BaErF5 (C2/c) was studied in DFT-HSE06 (remark: 4f levels left out), where its calculated band gap equals 9.63 eV.